Simulation summary

Crystal & Space group & Method & Remark & Mixing enthalpy with respect to P213 TiBi and P213 TiSb [meV/atom] \\
\hline
rhombohedral Ti$_{4}$BiSb$_{3}$ & R3 & vdW-DF-C09 & doubtful: it includes the strain energy of another functional's geometry & 5.489 \\
Ti2BiSb & P21 & MS2 & doubtful: it includes the strain energy of another functional's geometry & 7.253 \\